| Crystal | Case | Method | Remark | Formation energy in charge state +1 [eV] | Formation energy in charge state -1 [eV] |
|---|---|---|---|---|---|
| F on O's site in amorphous In-Ga-Zn oxide (In:Ga:Zn = 1:4:1) | at an O site originally bonded to Ga at 1.81 Å, Ga at 1.91 Å, In at 2.12 Å, Fermi level at the conduction band minimum, against ½F2 and ½O2 | DFT-HSE06 | a learned potential made the glass; not checked against measurements; one site in one model | -0.89 | 0.76 |